Task: estimate the DFT-r2SCAN result for an O atom (neighbours Ga at 1.88 Å (which has 5 O), Zn at 2.00 Å (5 O), In at 2.10 Å (5 O), In at 2.17 Å (5 O)) in amorphous InGaZnO4 (defect-free, quenched sample 1) (remark: not checked against measurements; a learned potential made the glass).
Answer: initial-state O 1s binding-energy shift (relative to its element's mean in the defect-free film) -0.32 eV

Q: What does r2SCAN+rVV10 give for butanethiol adsorbed on bare Ru(10-10) (0.92 nm² cell) (remark: r2SCAN+rVV10's magnetism here may be an artefact)?
A: The change in the cell's dipole moment on adsorption (positive if its positive end points outward) is 0.65 e Å, the change in work function on adsorption is -1.29 eV, the zero-point correction to the adsorption energy is -0.01 eV and the harmonic entropy of adsorption (250 °C, 1 bar) is -195 J/(mol K).

Task: estimate the r2SCAN+rVV10 result for (Zn, Mo)-codoped w-GaN with Zn on 12.5% and Mo on 4.17% of cation sites (unstressed, disorder represented by a single Ga40Zn6Mo2N48 quasirandom cell).
Answer: volume per cation site 23.03 Å³, c/a ratio 1.622 and mean internal parameter u 0.3780

Task: estimate the DFT-r2SCAN result for B_{C} in 4H-silicon carbide in P63mc (4H, C(k) site, neutral charge state, 1 unpaired electron) (remark: rough, as its electronic state depends on the k-points).
Answer: distance from B to Si (the nearest Si) 1.92 Å, distance from B to Si (the 2nd nearest Si) 1.93 Å, distance from B to Si (the 3rd nearest Si) 1.94 Å and distance from B to Si (the 4th nearest Si) 1.99 Å

Task: estimate the rev-vdW-DF2 result for the band of the Si-H stretch of SiH bonded to two Ge and Si (one mode per cell) at the reacting site before the step Si-H* + MoO2Cl2 → Si-MoO2Cl* + HCl on Si0.5Ge0.5(100)-(2×1), with one H on each dimer atom (1.2 nm² cell) (remark: not checked against measurements; one random arrangement of the alloy).
Answer: infrared intensity (per cell, field normal to the surface) 17 km/mol

Task: estimate the r2SCAN+rVV10 result for tetragonal (P42/nmc) Hf0.5Zr0.5O2 with Sc on 6.25% of the cation sites and compensating vacancies on 1.56% of the O sites (clamped to the polar phase's (001) plane at 0% biaxial strain, in its own lowest orientation, one quasi-random Hf15Zr15Sc2O63 cell).
Answer: mean Born effective charge of Sc 3.95 e, mean Born effective charge of Hf 5.26 e, mean Born effective charge of Zr 5.37 e and mean Born effective charge of O -2.65 e

Task: estimate the r2SCAN+rVV10 result for a full inhibitor layer of butylphosphonic acid (bound by BuPO3H2 + OH* → PC4H10O3* + H2O) on amorphous SiO2 with 4.1 OH/nm² (1.45 nm² surface unit cell, packing density 3.4 molecules/nm²) (remark: this method missed its lab check on layers' densities and losses; one patch of a glass that a learned potential made; the reference surface relaxed to a lower form; the slab has a lower form).
Answer: mean reaction energy per molecule -0.73 eV and reaction energy of putting back the most weakly held molecule -0.67 eV

Task: estimate the r2SCAN+rVV10 result for Mn_{Cd} in cubic ordered Mg0.75Cd0.25Te in P-43m (ordered alloy).
Answer: Bader charge of the Mn atom (defect charge 0) 1.00 e

Task: estimate the PBEsol on r2SCAN+rVV10 geometries result for La_Hf–V_O complex at the 180° (010) domain wall in orthorhombic Pca2_1 Hf0.5Zr0.5O2 (with tetragonal displacements inverted across the wall and no slip of the polar layers, giving local Pbca order, alternating cation planes normal to c, defect associate of charge +1 occupying (0, 0, 0) and (-0.25, -0.25, -0.25) in reduced coordinates of the nonpolar parent, 3-fold oxygen site, 53 Å² of wall per associate, wall motion taking oxygen across the cation plane) (remark: not checked against measurements).
Answer: barrier for the same area of wall without the defect 0.729 eV

Q: What does DFT-PBEsol give for zinc blende AlN with Si on 12.5% of the cation sites and compensating vacancies on 4.17% of the cation sites (stress-free, one quasi-random Al40Si6N48 cell) (remark: the same calculation in HSE06 missed its lab check)?
A: The computed band gap (counting any defect levels) is 1.8 eV.

Task: estimate the r2SCAN on r2SCAN+rVV10 geometries result for the reaction Si-C + H2O → Si-OH + H-C of one molecule with one Si-C bond in amorphous SiOCN with 11% H (modelled as Si40O40N18C10H14) (at one 1.88 Å bond picked as typical, with the attacked Si bonded to 2 O, 1 N and 1 C, and the leaving C to 4 Si at angles of 105°, 111° and 122° to the bond) (remark: barely checked against measurements; the glass is a bond-switching model; probably about 0.2 eV too low, to judge by coupled cluster on molecules).
Answer: transition-state energy (relative to the free gas and the empty glass) 1.76 eV and activation barrier (from the molecule's lowest state beside the bond) 1.98 eV

Task: estimate the ωB97M-V/SMD//B3LYP-D4 result for the second transition state for Si–N bond cleavage in the SiCN cluster model Si(CH3)(NH2)2-NHSiH3 by HF and H3O⁺ in aqueous solution (3 further explicit waters, etchant at 1 mol/L, its parts already together, associative path; at this point: 2 H transfers).
Answer: Si-N Wiberg bond order (bond to the leaving group) 0.74, intrinsic atomic orbital charge on the central Si 1.70 e and intrinsic atomic orbital charge on the leaving N -1.15 e

Task: estimate the transition-state theory on r2SCAN+rVV10 result for the reaction BuSH → SBu* + H* (by S-H scission; BuSH = butanethiol) on bare copper(110) (1.08 nm² periodic slab, gas held at 10 Pa) (remark: this method missed its lab check on sticking probabilities; assumes that the H is carried off).
Answer: log10 of the net rate per site in s⁻¹, ignoring competing reactions (150 °C) 4.4, log10 of the net rate per site in s⁻¹, ignoring competing reactions (250 °C) 4.4, log10 of the net rate per site in s⁻¹, ignoring competing reactions (350 °C) 4.3 and log10 of the net rate per site in s⁻¹, ignoring competing reactions (450 °C) 4.3

Q: What does ωB97M-V//ωB97X-D3(BJ) give for TaOCl⁻ formation by electron attachment to gas-phase TaOCl2 with loss of a neutral chlorine atom (remark: not checked against measurements)?
A: The thermochemical threshold energy at 0 K is 3.36 eV.

Q: What does ωB97M-V//r2SCAN+rVV10 give for SiMe3(OMe) adsorbed on bare Cu2O(111) (0.81 intact molecules per nm²) (remark: not checked against measurements)?
A: The adsorption energy (negative if bound) is -1.38 eV.

Task: estimate the HSE06-D3(BJ)//r2SCAN+rVV10 result for the reaction C4H11O3Si* + H* → C4H10 + H2O3Si* at a full inhibitor layer of butyltrihydroxysilane (bound by Si(nBu)(OH)3 + NH2* → SiC4H11O3* + NH3; 3.4 per nm²) on amorphous Si3N4 with 4.3×10¹⁴ cm⁻² NH2 and 4.3×10¹⁴ cm⁻² NH (slab cell with a surface area of 1.16 nm²) (remark: r2SCAN+rVV10 missed its lab check on layers' densities and losses; its edge-sharing tetrahedra may be unusually reactive; one patch of a glass that a learned potential made; the slab has a lower form).
Answer: activation barrier 3.16 eV, reaction energy (to the adsorbed products) -0.19 eV, reaction energy (to the separated products) 0.12 eV and desorption energy of the gaseous product 0.30 eV

Q: What does DFT-PBEsol give for (Ca, Sn)-codoped w-GaN with Ca on 16.7% and Sn on 16.7% of cation sites (unstressed, disorder represented by a single Ga32Ca8Sn8N48 quasirandom cell) (remark: not checked against measurements; the gap is narrow, which makes responses unsure)?
A: The static permittivity perpendicular to c (at fixed strain) is 11.98 and the static permittivity along c (at fixed strain) is 13.70.

Task: estimate the PBEsol + Kubo-Greenwood result for a random distribution of interstitial oxygen in hexagonal tantalum disilicide (TaSi2) in P6222 (mean over directions with stationary atoms, 3.2 defects for every 100 sites of the host lattice) (remark: not checked against measurements; the interstitials may not be on their most stable site; another site could change it twofold or more).
Answer: residual resistivity 119 μΩ cm and residual resistivity per defect concentration 37 μΩ cm per % of sites

Q: What does ωB97M(2)//PBE0-D3(BJ) give for the gas-phase reaction Mo2F10 → 2 MoF5 (remark: not checked against measurements; a ground state's spin is unsure)?
A: The dissociation enthalpy at 298 K is 128.0 kJ/mol.

Task: estimate the r2SCAN-D4//ωB97X-D3(BJ) result for the gas-phase dissociative ionization e⁻ + GeHF2Cl → GeF2Cl⁺ + H + 2 e⁻ (remark: not checked against measurements).
Answer: thermochemical threshold energy at 0 K 12.86 eV

Task: estimate the r2SCAN+rVV10 result for α-Al2O3(0001) bearing 15.3 bridging OH groups per nm², after uptake of 5.8 HF per nm² (A = 1.37 nm² per surface cell) (remark: a rebuilt layer, which a real surface needn't reach).
Answer: mean Bader charge before the modification (lifted surface O bonded to 1 H of the added atoms) -1.47 e and mean Bader charge after the modification (lifted surface O bonded to 1 H of the added atoms) -1.23 e

Task: estimate the rev-vdW-DF2 result for adsorbed SiFI on the Si-terminated (011) surface of MnP-type RhSi (axis convention b < a < c) (remark: this method missed its lab check).
Answer: formation energy (against HF(g), SiH4(g), HI(g) and H2(g)) -3.35 eV

Task: estimate the optB88-vdW//rev-vdW-DF2 result for the elementary step CH3CHCH2* + * → CH3CHCH* + H* on NiSi2(111) with Si termination (remark: not checked against measurements).
Answer: reaction energy (each species adsorbed separately) 0.26 eV

Task: estimate the RPBE//rev-vdW-DF2 result for CH3C(CH2)CH2 on N/Ti-terminated TiN(100) (remark: the same calculation in rev-vdW-DF2 missed its lab check).
Answer: formation energy (against CH4(g) and H2(g)) 4.24 eV

Task: estimate the transition-state theory on r2SCAN+rVV10 result for a single Ru adatom at a densely packed step edge of Ir(100) (remark: this method missed its lab check on barriers; functionals disagree on its spin).
Answer: rate per path of hopping on the terrace (25 °C) 9.7e-08 s⁻¹, rate per path of hopping on the terrace (100 °C) 0.00081 s⁻¹, rate per path of hopping on the terrace (250 °C) 24 s⁻¹ and rate per path of hopping on the terrace (400 °C) 7100 s⁻¹

Task: estimate the HSE06 on r2SCAN+rVV10 geometries result for a polar o-phase (Pca21) ZrO2 (001) film with 2 layers of metal ions and vacuum on both sides (bulk polarization along c, 1×2 supercell, transfer of 1 O²⁻ per 53 Å² cell to the positive termination from the negative one, polarity assigned as cleaved) (remark: not checked against measurements; the film left that phase as it relaxed, and what it became depends on the search).
Answer: excess energy per surface area (mean of both faces, relative to the crystal) 1.211 J/m², energy relative to the bulk monoclinic (P21/c) phase 1071.8 meV per cation and vacuum level at the polarization's positive face minus that at its negative face 0.27 eV

Task: estimate the r2SCAN+rVV10 result for cubic rocksalt (B1) GaN with 33.3% ytterbium substitution on the cation sublattice (unstressed, disorder represented by a single Ga32Yb16N48 quasirandom cell).
Answer: volume per cation site 22.60 Å³

Task: estimate the ωB97M-V//ωB97X-D3(BJ) result for gaseous Fe(CO)3(NCMe) (name: (acetonitrile)tricarbonyliron) (remark: not checked against measurements; a ground state's spin is unsure).
Answer: adiabatic ionization energy 5.84 eV

Task: estimate the TASK on r2SCAN geometries result for the 4H polytype of SiC (P6₃mc) with boron substituted for 2.08% of its carbon atoms (1.0×10²¹ dopants per cm³) (charge-neutral periodic doping, quasicubic site bonded to 4 silicon atoms, cell fixed to the undoped r2SCAN lattice, dopant site symmetry 3m, no spin-orbit interaction) (remark: the same calculation in HSE06 missed its lab check; another form is close in energy, and other methods may prefer it).
Answer: optical effective mass along c (undoped host with as many holes in rigid bands) 0.942 m_e and optical effective mass perpendicular to c (undoped host with as many holes in rigid bands) 1.07 m_e

Q: What does DFT-HSE06 give for P_{i} in tetragonal ordered Ge0.25Si0.75 in P-4m2 (ordered alloy)?
A: The distance from the P atom to its nearest neighbour, Si (charge +1) is 2.23 Å, the distance from the P atom to its nearest neighbour, Si (charge 0) is 2.17 Å and the distance from the P atom to its nearest neighbour, Si (charge -1) is 2.15 Å.

Q: What does DFT-r2SCAN give for an O atom (bonded to 1 In, 2 Ga and 1 Zn; 3.93 Å from the defect) at an O vacancy holding one H (charge +1; as H on metal; the missing O was bonded to 3 Ga; nearest metals Ga at 1.9 Å, Ga at 2.3 Å, Ga at 2.3 Å, Zn at 2.5 Å and Ga at 3.4 Å) in amorphous In-Ga-Zn oxide (In:Ga:Zn = 1:2:1) (remark: not checked against measurements; a learned potential made the glass; without the cell's charged background, about 0.2 eV higher per unit of positive charge; with the core hole its sign may differ)?
A: The initial-state O 1s binding-energy shift (relative to its element's mean in the defect-free film) is -0.10 eV and the initial-state O 1s binding-energy shift (relative to the same atom without the defect) is 0.13 eV.

Q: What does a collision-limit estimate on CCSD(T)//PBE0-D3(BJ) give for the gas-phase reaction BF → B + F (remark: not checked against measurements)?
A: The log10 of an upper bound on the high-pressure rate constant in s⁻¹ (200 °C) is -66.4, the log10 of an upper bound on the high-pressure rate constant in s⁻¹ (300 °C) is -52.0 and the log10 of an upper bound on the high-pressure rate constant in s⁻¹ (400 °C) is -41.8.